DFT results

## loss of a C atom from CC(C)O* to the Ru(101̄5) surface, leaving CCO* + C*
rev-vdW-DF2 results
remark: not checked against measurements
reaction energy (each species adsorbed separately): -0.62 eV

## amorphous SiO₂ with 4.1 OH/nm², reaction OH* + APTES → C9H22NO3Si* + H2O (APTES = (3-aminopropyl)triethoxysilane), 1.45 nm² cell
r²SCAN+rVV10 results
remark: not checked against measurements; one patch of a glass that a learned potential made; the slab has a lower form
reaction energy (from the separated reactants to the adsorbed products): -1.11 eV
reaction energy (from the separated reactants to the separated products): -0.18 eV
desorption energy of the gaseous product: 0.93 eV

## reaction MoCp(CO)2(NO)* + H* → Mo(CO)2(NO)* + CpH* on Mo(321)
optB88-vdW//rev-vdW-DF2 results
remark: this method puts whole depositions too far uphill
reaction energy (each species adsorbed separately): 0.45 eV

## Si(100)-(2×1) surface with every surface dimer terminated by one F per atom, etch step (*Si)SiF3 + *Si-F → *Si + *Si + SiF4(g) (SiF4 leaving, with a neighbour's F; once the site has reacted with 2 F2), 1.18 nm² cell
HSE06-D3(BJ)//r²SCAN+rVV10 results
remark: r2SCAN+rVV10 missed its lab check on desorption
reaction energy (to the separated products): 0.80 eV
desorption energy of the gaseous product: 0.39 eV

## the reaction CHOH* → CH* + OH* on Rh(111)
rev-vdW-DF2 results
remark: not checked against measurements
reaction energy (each species adsorbed separately): -0.63 eV

## the reaction SiBr2Cl* → SiBrCl* + Br* on Si-terminated NbSi2(10-12)
RPBE//rev-vdW-DF2 results
remark: not checked against measurements
reaction energy (each species adsorbed separately): -0.34 eV

## (0001) surface of β-Si₃N₄ with 6.0 OH and 6.0 NH groups per square nanometre, reaction O-H* + Ru(cymene)(chd) → O-Ru(cymene)(chd·H)* (Ru(cymene)(chd) = (1,3-cyclohexadiene)(p-cymene)ruthenium), 1.50 nm² cell
optB88-vdW//r²SCAN+rVV10 results
remark: not checked against measurements; the slab has a lower form
reaction energy (from the separated reactants to the adsorbed products): -0.63 eV

## loss of one O atom from adsorbed CH₃N(CH₂)CH₂O to the Cu(111) surface, leaving CH₃N(CH₂)CH₂* and O*
r²SCAN+rVV10//rev-vdW-DF2 results
remark: not checked against measurements
reaction energy (each species adsorbed separately): 0.52 eV